[HSE06 on r2SCAN geometries] indium zinc oxide (amorphous, 1 In per 3 Zn), H atom (of a hydroxyl; nearest O at 1.015 and 1.53 Å; its O has Zn at 2.04 Å (which has 4 O), Zn at 2.14 Å (5 O), In at 2.21 Å (6 O)) at interstitial H (charge -1; as a hydroxyl; nearest metals Zn at 2.3 Å, Zn at 2.5 Å, Zn at 2.7 Å, In at 2.7 Å and In at 2.7 Å) (remark: such values missed their lab check, which had only other elements; a learned potential made the glass; it may ionize in a larger cell; metals trap two of the electrons, and in HSE06 such forms are almost never as stable as charge +1): C_Q (e²qQ/h) of ²H = 0.160 MHz, electric field gradient asymmetry parameter = 0.04
[LAK on r2SCAN geometries] amorphous In-Ga oxide (In:Ga = 2:1), H atom (of a hydroxyl; nearest O at 1.020 and 1.54 Å; its O has In at 2.17 Å (which has 6 O), In at 2.20 Å (6 O), In at 2.44 Å (6 O)) at interstitial H (charge +1; as a hydroxyl; nearest metals In at 2.5 Å, In at 2.6 Å, In at 2.8 Å, Ga at 2.8 Å and In at 3.1 Å) (remark: such values missed their lab check, which had only other elements; a learned potential made the glass): C_Q (e²qQ/h) of ²H = 0.147 MHz, electric field gradient asymmetry parameter = 0.08
[HSE06 on r2SCAN geometries] gallium zinc oxide (amorphous, 1 Ga per 2 Zn), H atom (neighbours Ga at 1.62 Å (which has 3 O), Zn at 1.73 Å (3 O); nearest O at 2.72 and 2.72 Å) at an O vacancy with one H 2.1 Å away (charge +1; as H on metal; the missing O was bonded to 3 Ga; the metals nearest to the vacant site are Ga at 1.9 Å, Ga at 2.2 Å, Ga at 2.4 Å, Zn at 2.6 Å and Zn at 2.7 Å) (remark: such values missed their lab check, which had only other elements; a learned potential made the glass): C_Q (e²qQ/h) of ²H = 0.067 MHz, electric field gradient asymmetry parameter = 0.49
[DFT (r2SCAN)] indium zinc oxide (amorphous, 1 In per 5 Zn), H atom (neighbours Zn at 1.69 Å (which has 3 O), Zn at 1.76 Å (3 O); nearest O at 2.71 and 2.80 Å) at an O vacancy holding two H (charge +2; as one H on metal and a hydroxyl; the missing O was bonded to 2 In and 2 Zn; nearest metals Zn at 1.9 Å, Zn at 1.9 Å, In at 2.6 Å, In at 2.9 Å and Zn at 3.3 Å) (remark: such values missed their lab check, which had only other elements; a learned potential made the glass): C_Q (e²qQ/h) of ²H = 0.054 MHz, electric field gradient asymmetry parameter = 0.22
[LAK on r2SCAN geometries] amorphous In-Ga-Zn-O (In:Ga:Zn = 2:1:3), H atom (of a hydroxyl; nearest O at 0.985 and 2.54 Å; its O has Zn at 2.06 Å (which has 4 O), In at 2.17 Å (5 O), In at 2.50 Å (6 O); H at 1.62 Å) at two interstitial H from a split H2 (charge 0; as one H on metal and a hydroxyl; the metals nearest to either H are Zn at 1.7 Å, Zn at 1.8 Å, Zn at 2.2 Å, In at 2.6 Å and In at 2.8 Å) (remark: such values missed their lab check, which had only other elements; a learned potential made the glass): C_Q (e²qQ/h) of ²H = 0.238 MHz, electric field gradient asymmetry parameter = 0.07
[LAK on r2SCAN geometries] amorphous In-Ga-Zn-O (In:Ga:Zn = 2:1:2), H atom (neighbours In at 1.83 Å (which has 5 O), In at 2.22 Å (5 O); nearest O at 2.49 and 2.52 Å) at interstitial H (charge -1; as H on metal; nearest metals In at 1.8 Å, In at 2.2 Å, Ga at 2.7 Å, Zn at 2.8 Å and Ga at 2.9 Å) (remark: such values missed their lab check, which had only other elements; a learned potential made the glass; usually not the lowest form at this charge): C_Q (e²qQ/h) of ²H = 0.044 MHz, electric field gradient asymmetry parameter = 0.29
[LAK on r2SCAN geometries] indium zinc oxide (amorphous, 1 In per 2 Zn), H atom (neighbours Zn at 1.60 Å (which has 3 O), In at 2.19 Å (6 O); nearest O at 2.52 and 2.61 Å) at interstitial H (charge -1; as H on metal; nearest metals Zn at 1.6 Å, In at 2.2 Å, Zn at 2.4 Å, In at 3.1 Å and Zn at 3.1 Å) (remark: such values missed their lab check, which had only other elements; a learned potential made the glass; usually not the lowest form at this charge): C_Q (e²qQ/h) of ²H = 0.071 MHz, electric field gradient asymmetry parameter = 0.03
[LAK on r2SCAN geometries] amorphous In-Ga-Zn-O (In:Ga:Zn = 1:3:6), H atom (neighbours Zn at 1.64 Å (which has 3 O), Zn at 1.68 Å (3 O); nearest O at 2.86 and 2.88 Å) at an O vacancy holding two H (charge +2; as one H on metal and a hydroxyl; the missing O was bonded to 4 Zn; nearest metals Zn at 1.8 Å, Zn at 2.1 Å, Zn at 2.7 Å, Zn at 2.9 Å and Ga at 3.5 Å) (remark: such values missed their lab check, which had only other elements; a learned potential made the glass): C_Q (e²qQ/h) of ²H = 0.067 MHz, electric field gradient asymmetry parameter = 0.42
[HSE06 on r2SCAN geometries] amorphous In-Zn oxide (In:Zn = 2:1), H atom (neighbours In at 2.01 Å (which has 3 O), In at 2.04 Å (5 O); nearest O at 2.52 and 2.62 Å) at an O vacancy holding one H (charge -1; as H on metal; the missing O was bonded to 4 In; nearest metals In at 1.7 Å, In at 2.4 Å, In at 2.5 Å, In at 2.5 Å and Zn at 2.8 Å) (remark: such values missed their lab check, which had only other elements; a learned potential made the glass; it may ionize in a larger cell; metals trap two of the electrons, and in HSE06 such forms are almost never as stable as charge +1; includes a lasting rearrangement of the glass): C_Q (e²qQ/h) of ²H = 0.033 MHz, electric field gradient asymmetry parameter = 0.30
[LAK on r2SCAN geometries] amorphous Ga-Zn oxide (Ga:Zn = 1:5), H atom (of a hydroxyl; nearest O at 0.967 and 2.77 Å; its O has Zn at 1.95 Å (which has 4 O), Zn at 2.03 Å (4 O)) at interstitial H (charge -1; as a hydroxyl; nearest metals Zn at 2.5 Å, Zn at 2.5 Å, Zn at 3.3 Å, Zn at 3.4 Å and Zn at 3.6 Å) (remark: such values missed their lab check, which had only other elements; a learned potential made the glass; it may ionize in a larger cell; metals trap two of the electrons, and in HSE06 such forms are almost never as stable as charge +1): C_Q (e²qQ/h) of ²H = 0.302 MHz, electric field gradient asymmetry parameter = 0.07
[DFT (r2SCAN)] amorphous In-Ga-Zn-O (In:Ga:Zn = 1:4:1), H atom (of a hydroxyl; nearest O at 1.005 and 1.58 Å; its O has Zn at 1.90 Å (which has 4 O), Zn at 1.95 Å (4 O), Ga at 2.26 Å (5 O)) at interstitial H (charge +1; as a hydroxyl; nearest metals Ga at 2.3 Å, Zn at 2.4 Å, Zn at 2.4 Å, Ga at 2.7 Å and Ga at 3.0 Å) (remark: such values missed their lab check, which had only other elements; a learned potential made the glass): C_Q (e²qQ/h) of ²H = 0.178 MHz, electric field gradient asymmetry parameter = 0.05
[DFT (r2SCAN)] amorphous In-Ga-Zn-O (In:Ga:Zn = 2:3:1), H atom (neighbours Ga at 1.63 Å (which has 3 O), In at 1.96 Å (4 O); nearest O at 2.59 and 2.60 Å) at interstitial H (charge -1; as H on metal; nearest metals Ga at 1.6 Å, In at 2.0 Å, Zn at 3.0 Å, Ga at 3.1 Å and In at 3.5 Å) (remark: such values missed their lab check, which had only other elements; a learned potential made the glass; usually not the lowest form at this charge; includes a lasting rearrangement of the glass): C_Q (e²qQ/h) of ²H = 0.070 MHz, electric field gradient asymmetry parameter = 0.32